DFT results

With B2GP-PLYP-D3(BJ)//ωB97X-D3(BJ), we obtain for the gas-phase dissociative ionization e⁻ + HfCp(OH) → HfCp⁺ + OH + 2 e⁻ (remark: not checked against measurements; a ground state's spin is unsure) a 0 K thermochemical threshold energy of 11.72 eV.

Calculations on interstitial H near the a-HfO2/a-InGa3Zn2O8 interface (on the a-HfO2 side, 6.0 Å from interface 2, bonds: 1 O at charge +1, 2 Hf at charge -1) with DFT-HSE06 (remark: one site in one model; not converged with the cell's size; this method missed its lab check) yield an effective correlation energy U for defect charge q = 0 of -3.88 eV.

With r2SCAN+rVV10, we obtain for a tetragonal P4mm PbTiO3(001) ferroelectric capacitor with Ir(001) electrodes under short-circuit boundary conditions (17 cation planes thick, ending in PbO, fcc Ir strained to fit the film, abrupt single-domain model) (remark: not checked against measurements) an out-of-plane E-field in the film (negative if depolarizing) of 0.6 MV/cm.

Calculations on an isolated pair of neutral P and Lu atoms (lowest electronic state found, head-on collision, by centre-of-mass energy) with scalar-relativistic r2SCAN (remark: not checked against measurements) yield a classical turning point at 1 eV of 1.788 angstrom, a classical turning point at 3 eV of 1.709 angstrom, a classical turning point at 10 eV of 1.537 angstrom, a classical turning point at 30 eV of 1.304 angstrom, a classical turning point at 100 eV of 1.037 angstrom and a classical turning point at 300 eV of 0.797 angstrom.

Calculations on one In atom on substrate-free monolayer 1H-MoS2 with one vacant Mo site (at the site of strongest binding) with r2SCAN+rVV10 yield a perpendicular distance from the mid-plane of the sheet of 0.00 angstrom, a Bader partial charge of indium of 1.36 e, a Hirshfeld spin moment of In of 0.09 μ_B, a total spin moment M_tot of 3 μ_B, a shortest In–S distance d_min of 2.57 angstrom and a shortest In–Mo distance d_min of 3.28 angstrom.

With ωB97M-V//PBE0-D3(BJ), we obtain for the gas-phase reaction Hf(MeCp)2Me(OMe) + H2O → Hf(MeCp)2(OH)(OMe) + CH4 (remark: not checked against measurements) a heat of reaction at 298 K (ΔH, negative if exothermic) of -143.6 kJ/mol, a free energy change ΔG for the reaction at 298 K, 1 bar of -141 kJ/mol, a free energy change ΔG for the reaction at 500 K, 1 bar of -139 kJ/mol and a free energy change ΔG for the reaction at 700 K, 1 bar of -136 kJ/mol.

With ωB97M-V//ωB97X-D3(BJ), we obtain for the gas-phase dissociative electron attachment e⁻ + VCl → V + Cl⁻ (remark: not checked against measurements; a ground state's spin is unsure) a 0 K thermochemical threshold energy of 0.69 eV.

With DFT-HSE06, we obtain for single hydrogen atom at an oxygen vacancy site in amorphous In-Ga-Zn oxide, cation ratio In:Ga:Zn = 1:3:6 (site mean, E_F set to the CBM, μ values = ½E(O2) and ½E(H2)) (remark: a learned potential made the glass; not checked against measurements; some of its traps are shallow in r2SCAN, and may ionise in a larger cell) a formation energy in charge state -1 of 4.36 eV.

Calculations on the gas-phase dissociation SiMe3(OiPr) → SiMe3 + OiPr with B2GP-PLYP-D3(BJ)//ωB97X-D3(BJ) (remark: not checked against measurements) yield a bond dissociation energy (BDE) at 0 K of 5.12 eV.

Calculations on perovskite-type PbZrO3 (unstressed R3c structure) with r2SCAN+rVV10 (remark: not checked against measurements) yield an average bond length at the Pb sites of 2.610 angstrom, a shortest Pb bond length of 2.506 angstrom, an effective co-ordination number of lead of 6.4, a largest deviation of Pb from its ideal lattice site of 0.51 angstrom, an average bond length at the Zr sites of 2.095 angstrom and a shortest Zr bond length of 2.044 angstrom.

Calculations on Ag_2 on Si(111) terminated with 1 ML CH3, counted as one CH3 per top Si atom (lowest-lying isomer found, unreacted with the support) with DFT-PBEsol (remark: the same calculation in r2SCAN+rVV10 missed its lab check; may include a change of the surface itself) yield a cluster binding energy per atom vs. separated adatoms on the surface (positive = bound) of 1.00 eV, an energy required to detach a single atom from the cluster onto the bare surface as an isolated adatom of 2.00 eV, an energy per atom above the bulk-metal reference of 1.95 eV and an average binding energy per atom of the supported cluster, free-atom reference (positive = bound) of 1.14 eV.

Calculations on the surface reaction Ta(CH3)Br4_ads → TaBr4_ads + CH3_ads on Al3Ta(110), Al termination with rev-vdW-DF2 (remark: this method missed its lab check) yield a transition-state energy relative to the adsorbed reactant of 0.30 eV.

With HSE06 (partly with r2SCAN force constants) + T-matrix and Boltzmann transport, we obtain for Si on N's site in wurtzite GaN [P63mc] (charge -1, no free-carrier scattering, 1e20 defects/cm³, averaged over directions) (remark: the same calculation in r2SCAN missed its lab check on dopants that give free carriers; the defect's scattering is probably a little low; the change in the bonds probably reaches beyond the atoms calculated) a κ_lat(200 K) of 194 W/mK, a κ_lat(400 K) of 99.5 W/mK and a κ_lat(600 K) of 69.7 W/mK.

Calculations on H migration by the interstitial mechanism in Mo3Al [Pm-3n] with r2SCAN+rVV10 on rescaled r2SCAN geometries (remark: not checked against measurements) yield a classical energy barrier to three-dimensional migration (no ZPE) of 0.33 eV and a migration energy E_m for three-dimensional diffusion including r2SCAN ZPE of 0.32 eV.

Calculations on the reaction HfCl4 → HfCl3* + Cl* at a full inhibitor layer of tris(dimethylamino)(methyl)silane (bound by SiMe(NMe2)3 → SiC5H15N2* + C2H6N*; 1.3 per nm²), less one molecule per cell, on bare W(110) (1.48 nm² cell, gas at 10 Pa) with transition-state theory on rev-vdW-DF2//r2SCAN+rVV10 (remark: not checked against measurements; the product can fall back, so it assumes a further step that takes 1 s; with estimated vibrations) yield a log10 of the net rate per site in s⁻¹ at 150 °C, ignoring competing reactions of -3.3, a log10 of the net rate per site in s⁻¹ at 250 °C, ignoring competing reactions of -2.6 and a log10 of the net rate per site in s⁻¹ at 350 °C, ignoring competing reactions of -2.1.

With DFT-r2SCAN, we obtain for an O atom (bonded to 2 In and 1 Ga; 2.93 Å from the defect) at interstitial H (charge -1; as a hydroxyl; nearest metals Zn at 2.5 Å, In at 2.7 Å, Zn at 2.7 Å, In at 3.0 Å and Ga at 3.1 Å) in amorphous phase of In-Ga-Zn-O with 2:2:1 cation stoichiometry (remark: such values missed their lab check; a learned potential made the glass; metals trap two of the electrons, and in HSE06 such forms are almost never as stable as charge +1) a C_Q(¹⁷O) of 5.07 MHz and a quadrupolar asymmetry of 0.56.

With HSE06 on r2SCAN geometries, we obtain for Mg on Al's site at the I1 stacking fault on (0001) in AlN (aluminium nitride) [P63mc] (charge state -1) (remark: not checked against measurements) a dopant segregation energy at the site closest to the fault plane, taken from the side of the polar fault with the lower dopant energy, negative values meaning segregation is favored of 0.204 eV and a dopant segregation energy at the most favorable site near the fault, taken from the side of the polar fault with the lower dopant energy, negative values meaning segregation is favored of 0.002 eV.

With ωB97M-V//ωB97X-D3(BJ), we obtain for electron-impact ion-pair formation from gas-phase PFCl2 giving PCl2⁺ and F⁻ (remark: not checked against measurements) a 0 K thermochemical threshold energy of 10.22 eV.

With DFT-PBEsol, we obtain for SiO2 [P3121] (α-quartz structure, in tension along [10-1-1], other stresses relaxed) (remark: the same calculation in r2SCAN missed its lab check; the functionals may not fail in the same way; the indices depend on the axes' setting, which may be turned 180° about c from the usual one) an ideal tensile strength (first maximum of the true stress) of 3.83 GPa.

With LDA on r2SCAN geometries, we obtain for the single Shockley stacking fault (3,1) on (0001) in SiC (carborundum) [P63mc] (polytype 4H, Zhdanov indices towards the silicon face, free electron carrier density 2×10²⁰ cm^-3) (remark: not checked against measurements) a planar fault energy of -0.1 mJ/m².

Calculations on the gas-phase reaction Ru(cymene) + Si(OH)(NH2)3 → RuH(OSi(NH2)3)(cymene) (second reactant: a molecular model of a silanol on nitride; surface modeled: silicon nitride; cymene: p-cymene) with ωB97M-V//ωB97X-D3(BJ) (ωB97X-V for some structures) (remark: not checked against measurements; another of the model's groups binds in the highest saddle, which may lie too low) yield a ΔH‡(298 K) relative to separated reactants on the singlet surface of -79.9 kJ/mol.

With rev-vdW-DF2//r2SCAN+rVV10, we obtain for the etch step *Co + *Cl → CoCl(g) (the Co is an adatom, and takes Cl from the terrace) on Co(0001) with a terrace Cl coverage of 1.2 nm⁻² (A = 0.84 nm² per surface cell) (remark: not checked against measurements; the open-shell product is less sure) a ΔE_r for forming the separated products of 3.91 eV and a desorption energy (E_des) of the gas-phase product of 3.65 eV.

Calculations on one F atom replacing one O atom in amorphous In-Ga-Zn oxide (In:Ga:Zn atomic ratio 1:4:1) (O site, originally CN = 3 with r(O–Ga) = 1.81, 1.93, 1.94 Å, E_C − E_F = 0, w.r.t. ½F2 and ½O2) with DD-PBE0 (remark: a learned potential made the glass; not checked against measurements; one site in one model; the ion has left its site, so it's more like an interstitial near a neutral vacancy) yield a formation energy in charge state -1 of 0.27 eV.

With scalar-relativistic Hartree-Fock, we obtain for the calcium–arsenic neutral-atom pair in isolation (collision treated classically, repulsive wall only, lowest state found, as a function of relative translational energy) (remark: not checked against measurements) a MTCS at 100 eV of 4.03 Å², a MTCS at 300 eV of 2.34 Å², a MTCS at 1000 eV of 1.13 Å² and a MTCS at 3000 eV of 0.558 Å².

With r2SCAN on HSE06 geometries, we obtain for Al on Hf's site next to F on O's site in monoclinic HfO2 [P21/c] (charge +1, spin 1/2, on the O site with 3 Hf at a mean 2.08 Å, about C1 symmetry, nucleus: Hf with 7 O at 2.04 to 2.21 Å, 2.21 Å from the atom with the most spin) (remark: a lower, rearranged state exists) a spin-up minus spin-down electron count in the atom's Voronoi cell of -0.010 electrons.

With DFT-r2SCAN, we obtain for an In atom (neighbours O at 2.14, 2.14, 2.16, 2.25 and 2.31 Å; nearest metal In at 3.29 Å; 4.64 Å from the defect) at an O vacancy (charge +1; the missing O was bonded to 1 In, 1 Ga and 2 Zn; nearest metals Ga at 1.6 Å, In at 2.1 Å, Zn at 2.2 Å, Zn at 2.9 Å and Zn at 2.9 Å) in amorphous In-Ga-Zn oxide (In:Ga:Zn = 5:1:6) (remark: a learned potential made the glass; it may ionize in a larger cell; this form is never the stable one in HSE06) a site-projected s spin magnetisation (PAW sphere) of 0.002 electrons, a p-orbital spin population in the atom's PAW sphere of 0.000 electrons and an on-site d spin population (PAW sphere) of 0.000 electrons.

Calculations on an α-In2Se3-type monolayer of In2S3 (at -2% biaxial strain, in a form that is polar, but stacked as AbBaC, on the polar form's lattice) with DFT (LDA) (remark: not checked against measurements) yield an energy relative to the polar phase of 10.62 meV per 5-atom cell.

With ωB97M-V//ωB97X-D3(BJ), we obtain for the gas-phase dissociation C2F5Br⁻ → CF2BrCF2 + F⁻ (parent molecule: bromopentafluoroethane) (remark: not checked against measurements) a ΔE_diss(0 K) of 2.96 eV.

With rev-vdW-DF2, we obtain for CH2NH adsorbed on Si-terminated ZrSi2(021) (axes c < a < b) (remark: this method missed its lab check) a chemisorption or physisorption energy (negative if bound) of -1.94 eV and an E_f [CH4(g)/NH3(g)/H2(g) reference] of 0.46 eV.

Calculations on the reaction chain-C6* → CCCCC* + C* on Al/Rh-terminated RhAl(110) (chain-C6: a chain of bare carbon atoms) with harmonic transition-state theory on rev-vdW-DF2 (remark: this method missed its lab check on barriers) yield a log₁₀ of the forward rate constant k_f (s⁻¹) at 200 °C of -13.2, a log₁₀ of the forward rate constant k_f (s⁻¹) at 300 °C of -8.7, a log₁₀ of the forward rate constant k_f (s⁻¹) at 400 °C of -5.6 and a log10 k_b (s⁻¹ per site, unit coverages) at 300 °C of 2.7.

Calculations on the gas-phase dissociative electron attachment e⁻ + (CF3)2C=CH2 → CF3CCH2⁻ + CF3 (parent molecule: hexafluoroisobutene) with B2GP-PLYP-D3(BJ)//ωB97X-D3(BJ) (remark: not checked against measurements) yield a 0 K thermochemical threshold energy of 2.59 eV.

Calculations on gaseous TiCpCl⁻ (quartet, anion of: chloro(cyclopentadienyl)titanium) with ωB97X-D3(BJ) (remark: a ground state's spin is unsure) yield a zero-point vibrational energy (ZPVE) of 2.277 eV.